DFT results

Compound  Symmetry  Method  Worst-axis resistivity scaling figure of merit ρ$_{0}$ × λ [×10⁻¹⁶ Ω m²]
tetragonal MgPt$_{5}$Si  P4/mmm  r2SCAN  10.5